We ran DFT (r2SCAN) on a free-standing 0.72 nm thick (0001) film of TaN (tantalum nitride) (P-6m2) (5 atomic layers, Ta-terminated on both sides, ordered F adlayer of 6.7 atoms/nm² on the top surface) (remark: not checked against measurements; magnetic here, unlike the bulk, perhaps spuriously; not relaxed again in its lowest spin state) and found that its E_ads per F atom (vs. ½ F2, negative = exothermic, ZPE excluded) is -5.24 eV.